Relaxed structures from a DFT study of gaseous VH(vinyl)3; name: hydridotrivinylvanadium

They can include metastable forms and fragments. An ion may have rearranged or come apart. Learned potentials proposed many of the starting structures.

The neutral form of VH(vinyl)3 (6 C, 10 H and 1 V atoms, doublet), relaxed in ωB97X-D3(BJ):
17
pbc="F F F"
V -0.413 -0.156 0.38
H -1.933 -0.693 0.188
C 0.303 -2.212 -0.099
C 1.064 -1.433 0.661
H -0.692 -1.814 -0.501
H 0.427 -3.253 -0.418
H 2.014 -1.703 1.125
C -0.081 1.6 1.839
C -1.263 0.994 1.737
H 0.796 1.224 1.243
H 0.205 2.472 2.439
H -2.175 1.288 2.258
C 0.693 0.513 -2.356
C -0.199 0.77 -1.386
H 0.727 1.089 -3.292
H 1.438 -0.287 -2.262
H -0.91 1.598 -1.555

The cation of VH(vinyl)3 (6 C, 10 H and 1 V atoms, charge +1, triplet), relaxed in ωB97X-D3(BJ):
17
pbc="F F F"
V -0.019 0.54 -0.322
H -1.013 -0.695 -1.507
C 1.457 1.94 -1.264
C 1.868 0.916 -0.505
H 0.357 2.111 -1.481
H 2.039 2.711 -1.781
H 2.909 0.696 -0.253
C -1.16 -1.501 -0.7
C -0.138 -1.479 0.4
H -1.07 -2.406 -1.316
H -2.203 -1.388 -0.366
H 0.672 -2.21 0.351
C -1.037 0.498 1.533
C -0.239 -0.667 1.531
H -0.951 1.212 2.356
H -2.03 0.478 1.049
H 0.559 -0.756 2.276

The anion of VH(vinyl)3 (6 C, 10 H and 1 V atoms, charge -1, triplet), relaxed in ωB97X-D3(BJ):
17
pbc="F F F"
V -0.921 -0.229 0.301
H -2.519 -0.627 0.824
C 1.082 -2.476 -0.178
C 0.356 -1.817 0.747
H 1.044 -2.194 -1.24
H 1.75 -3.324 0.056
H 0.479 -2.19 1.784
C 0.814 1.547 2.07
C -0.289 1.492 1.296
H 1.459 0.666 2.207
H 1.144 2.455 2.604
H -0.856 2.442 1.231
C -0.553 1.264 -2.331
C -0.942 0.108 -1.757
H -0.184 2.105 -1.726
H -0.572 1.445 -3.42
H -1.291 -0.668 -2.469

The neutral form of V(vinyl)3 (6 C, 9 H and 1 V atoms, triplet), relaxed in ωB97X-D3(BJ):
16
pbc="F F F"
V 0.229 -0.122 0.358
C -1.345 1.049 -1.918
C -0.554 1.315 -0.864
H -1.584 0.02 -2.22
H -1.807 1.836 -2.533
H -0.381 2.382 -0.641
C 0.633 -1.872 -1.094
C -0.15 -2.044 -0.025
H 1.106 -0.867 -1.297
H 0.907 -2.579 -1.886
H -0.632 -2.997 0.21
C 0.297 0.835 2.438
C 1.429 0.456 1.838
H 0.14 1.317 3.411
H -0.701 0.689 1.926
H 2.415 0.581 2.295

The cation of V(vinyl)3 (6 C, 9 H and 1 V atoms, charge +1, doublet), relaxed in ωB97X-D3(BJ):
16
pbc="F F F"
V 0.001 0.003 0.001
C -1.494 1.201 -1.136
C -0.235 1.137 -1.55
H -1.854 0.529 -0.291
H -2.336 1.808 -1.486
H 0.241 1.663 -2.38
C 1.072 -1.709 -0.809
C -0.139 -1.891 -0.29
H 1.545 -0.669 -0.83
H 1.78 -2.411 -1.262
H -0.71 -2.818 -0.203
C 0.007 0.591 2.149
C 1.14 0.573 1.457
H -0.211 0.945 3.162
H -0.947 0.167 1.696
H 2.139 0.88 1.773

The anion of V(vinyl)3 (6 C, 9 H and 1 V atoms, charge -1, quartet), relaxed in ωB97X-D3(BJ):
16
pbc="F F F"
V 0.044 0.54 0.336
C -2.727 -0.59 1.026
C -2.064 0.28 0.233
H -2.191 -1.255 1.721
H -3.826 -0.708 1.032
H -2.734 0.878 -0.418
C 2.374 -1.19 1.339
C 1.1 -0.817 1.588
H 2.966 -1.85 1.999
H 2.902 -0.854 0.433
H 0.697 -1.237 2.533
C 0.323 1.413 -2.594
C 1.01 1.091 -1.476
H 0.794 1.755 -3.533
H -0.776 1.34 -2.632
H 2.108 1.206 -1.589

The neutral form of VH(vinyl)2 (4 C, 7 H and 1 V atoms, triplet), relaxed in ωB97X-D3(BJ):
12
pbc="F F F"
V -0.209 -0.289 -0.055
H -1.178 -1.636 -0.309
C -1.477 0.766 1.533
C -1.062 1.431 0.459
H -2.088 1.104 2.366
H -1.231 -0.322 1.662
H -1.288 2.478 0.293
C 1.468 -0.781 -1.534
C 1.759 -0.459 -0.278
H 2.131 -1.051 -2.353
H 0.401 -0.838 -1.878
H 2.775 -0.403 0.094

The cation of VH(vinyl)2 (4 C, 7 H and 1 V atoms, charge +1, quartet), relaxed in ωB97X-D3(BJ):
12
pbc="F F F"
V -0.627 0.774 1.248
H 0.718 0.919 2.189
C -0.157 1.456 -1.111
C 0.463 0.318 -0.735
H 0.4 2.367 -1.293
H -1.218 1.466 -1.364
H 1.534 0.308 -0.555
C 0.047 -1.662 0.676
C -0.318 -0.875 -0.357
H -0.584 -2.483 1
H 1.009 -1.547 1.167
H -1.267 -1.04 -0.866

The anion of VH(vinyl)2 (4 C, 7 H and 1 V atoms, charge -1, quartet), relaxed in ωB97X-D3(BJ):
12
pbc="F F F"
V -0.791 -0.179 -0.919
H -1.127 0.553 -2.528
C -1.343 0.577 2.003
C -1.868 0.547 0.767
H -1.893 0.895 2.896
H -0.306 0.29 2.185
H -2.92 0.871 0.736
C 2.201 -0.613 -1.424
C 1.231 -0.697 -0.501
H 3.24 -0.917 -1.253
H 1.999 -0.216 -2.421
H 1.577 -1.111 0.459
